Computed values

## initially bare Cu(111), after adding 9.1 Cl per nm², one impact of a neutral 25 eV Ar atom, incident along the normal, on a line that passes 0.30 Å from Cu 0.5 Å below the top and 1.30 Å from Cu 2.5 Å below the top, slab at 0 K
r²SCAN molecular dynamics results
remark: not checked against measurements; one trajectory, not a mean
number of broken bonds remaining in the slab: 0.00

## gaseous NtBu, name: tert-butylnitrene
B2GP-PLYP-D3(BJ)//ωB97X-D3(BJ) results
remark: not checked against measurements
vertical ionization potential: 10.14 eV
adiabatic ionization energy (rearranged cation): 6.01 eV
vertical electron affinity: 0.06 eV
VDE of the anion: 0.31 eV

## aqueous equilibrium [Ru(H2O)6]³⁺ + P2O7⁴⁻ ⇌ [Ru(P2O7)(H2O)4]⁻ + 2 H2O, ligand, in any protonation state: pyrophosphate
LC-ωPBE-D3(BJ)/SMD//B3LYP-D4 with no outer waters results
remark: the same calculation in ωB97M-V/SMD missed its lab check; the method's mean absolute error on like measurements is 8.8 log units
log₁₀ K_bind (25 °C): 49.3

## cubic diamond (C), zinc substitutional, energetically preferred configuration in each charge state
DFT (r2SCAN) results
ΔV_rel (q = -2, EF = EV): 10.6 Å3
relaxation volume in charge state -2 with the Fermi level at the conduction band minimum: 9.0 Å3
change in formation energy per unit tensile biaxial strain in the (001) plane for charge state -2 with the Fermi level at the valence band maximum: -535 meV/%
rate of change of formation energy with axial tensile strain, stress applied along [110] only, charge -2, electron chemical potential at the valence band maximum: -264 meV/%